Within TASK, an O vacancy near the monoclinic-ZrO2(001)/amorphous-SiO2 interface (2-coordinated site (all Si) in amorphous SiO2, 3.5 Å away from interface 2) (remark: one site in one model; a metastable level in HSE06; the same calculation in HSE06 missed its lab check) is found to have a thermodynamic transition level ε(+1/0) referenced to the valence band maximum of monoclinic ZrO2 of 0.72 eV.